DFT results

Q: What does HSE06 hybrid DFT give for VCrGaC [P3m1] (P3m1 ordering, 33% unlike pairs) (remark: doubtful: it includes the strain energy of another functional's geometry)?
A: The energy relative to the P63mc ordering is 1.941 meV atom⁻¹.

Task: estimate the r2SCAN meta-GGA result for Ga4SbAs3 [Cmc2_1].
Answer: energy relative to the P63mc ordering 3.079 meV atom⁻¹

Task: estimate the r2SCAN meta-GGA result for GaAl2Sb3 [P3m1] (P3m1 order with 17% unlike pairs).
Answer: energy relative to the P63mc ordering -0.896 meV atom⁻¹

Q: What does DFT-LDA give for SbSeBr [P3m1] (P3m1 order with 25% unlike pairs) (remark: doubtful: it includes the strain energy of another functional's geometry)?
A: The energy relative to the P63mc ordering is 144.2 meV atom⁻¹.